With PBEsol, we obtain for SnSi₂ (space group I4̄m2) (+1.6% equibiaxial strain in (110), other strain components zero) an energy relative to the unstrained cell of 6.068 meV/atom and a mean in-plane stress, positive in tension of 2.413 GPa.
With PBE+D3, we obtain for CaFCl (space group P6₃/mmc) (uniaxially strained by -0.75% along [11̄00]) a hole mass (harmonic mean over directions) of 1.397 m_e.
Calculations on Ca₂SnZrO₆ (space group Fm3̄m) (at 10 GPa) with rigid-ion Morse (force field) yield a lowest optical phonon at the zone centre (negative if imaginary) of -241.3 cm⁻¹.
With rev-vdW-DF2, we obtain for ordered CdSe₀.₅Te₀.₅ (space group R3̄m) a volume of 25.6 Å³/atom.
Calculations on tetrataenite (NiFe) with PBEsol yield a density of states within about 0.2 eV of the Fermi level of 0.643 states/eV per atom, a mean Fermi velocity of 4.633 10⁵ m/s, a spin polarisation near the Fermi level of -44.63 % and a largest spin moment on one atom of 2.662 μB. In the lab, Fe0.5Ni0.5 (alloy, Fm-3m) shows an ordered moment of 2.54 μB (single crystal, for Fe, 300 K, disordered, neutron scattering).
Calculations on ordered PtGe₀.₂₅Si₀.₇₅ (space group Cm) with PET-OMat-S (machine-learned potential) (remark: without LO-TO splitting) yield a highest zone-center phonon of 395 cm-1.
Calculations on a sheet of MoS₂ (molybdenum disulphide) with LDA yield an ionization potential of 6.15 eV.
Calculations on ordered Ga₀.₅Al₀.₅Sb (space group P4̄m2) with PBE+D3 yield a hole mass (harmonic mean over directions) of 0.084 m_e.
With GFN1-xTB (tight binding), we obtain for wurtzite indium nitride (biaxial ε∥ = +1%, (0001) plane) a lowest optical phonon at the zone centre (negative if imaginary) of 67.57 cm⁻¹.
Calculations on PbAl7 (space group P4/mmm) with PBEsol (remark: without LO-TO splitting) yield a highest zone-center phonon of 302 cm-1.
Calculations on ordered MgS₀.₅Se₀.₅ (space group R3m) with r2SCAN (remark: without LO-TO splitting) yield a highest zone-center phonon of 392 cm-1.
With SevenNet-0 (machine-learned potential), we obtain for GaAlP2 (space group P-4m2) (-0.8% uniaxial strain along [100]) an energy relative to the unstrained cell of 0.336 meV/atom and a uniaxial stress, positive in tension of -0.648 GPa.
With PBEsol, we obtain for sellaite (magnesium fluoride) a lowest optical phonon at the zone centre (negative if imaginary) of 83.94 cm⁻¹ and a mean electronic relative permittivity of 1.999. Experiment gives it an electronic permittivity of 1.91 (rutile).
With PBEsol, we obtain for TiNbSi₄ (space group Amm2) a lattice constant a of 3.575 Å, a lattice constant b of 3.523 Å, a lattice constant c of 13.59 Å, a density of 4.910 g/cm³ and a mean distance to the nearest neighbour of 2.502 Å.
Calculations on KLaSn₂O₆ (space group P4/mmm) (uniaxially strained by -2% along [001]) with CHGNet 0.3.0+D3(BJ) (machine-learned potential) yield an energy relative to the unstrained cell of 4.096 meV/atom and a uniaxial stress, positive in tension of -4.946 GPa.
With LDA, we obtain for a sheet of SnS2 an electron affinity of 5.42 eV.
Calculations on a sheet of HfSeO (biaxially strained in plane by +1%) with PBEsol yield a lowest optical phonon at the zone centre (negative if imaginary) of 128.3 cm⁻¹.
With HSE06@PBE, we obtain for a sheet of BiSbTe₃ a theoretical band gap of 1.24 eV.
With PBE+D3, we obtain for ordered GaSb₀.₂₅As₀.₅P₀.₂₅ (space group P4̄2m) a lowest optical phonon at the zone centre (negative if imaginary) of 86.42 cm⁻¹.
With MACE-MPA-0 (machine-learned potential), we obtain for GaYO3 (space group R-3c) (remark: without LO-TO splitting) a highest zone-center phonon of 684 cm-1.
With PBEsol+U, we obtain for LaAgTi₂O₆ (space group P4/mmm) (+3.6% equibiaxial strain in (001), other strain components zero) (remark: doubtful) an electron effective mass of 0.75 m_e.
Calculations on wurtzite gallium phosphide (space group P6₃mc) with r2SCAN yield a bulk modulus of 90 GPa. Experiment gives GaP (zincblende, F-43m) a bulk modulus of 88.7 GPa.
With HSEsol, we obtain for Ta₂O₅ (tantala) (space group Pmm2) (uniaxial [010] strain of -3.6%, laterally clamped) a theoretical band gap of 3.60 eV. Measurements on unstrained Ta2O5 (phase not stated) find a band gap of 4.1 eV (approximate value).
With rev-vdW-DF2, we obtain for Hf₂Si (dihafnium silicide) (space group R3̄m) (at the lattice parameters of Ti₂Si) an elastic constant C33 of 239.6 GPa and an elastic constant C44 of 137.4 GPa.